Simulation summary

- zeta′-Au₅Sn, Bi replacing Sn (Bi_Sn), substituted fraction x = 1/4: r2SCAN+rVV10 density of states within about 0.4 eV of the Fermi energy 0.279 states/eV per atom
- B1 InP, W replacing In (W_In), W doping level: 12.5%: r²SCAN density of states within about 0.4 eV of the Fermi energy 0.404 states/eV per atom